Simulation summary

We ran PBE+D3(BJ) on ZnHgCdS3 [P3m1] ((0001)-plane biaxial strain: -1%) and found that its volume is 23.1 Å3/atom. We ran PET-OMat-S (machine-learned potential) on Sn2Hf4SiGeO16 [Pmmm] (uniaxial ε_[010] = +1%, ε⊥ = 0) and found that its strain energy Es is 1.307 meV/atom and its uniaxial stress (tension positive) is 3.560 GPa.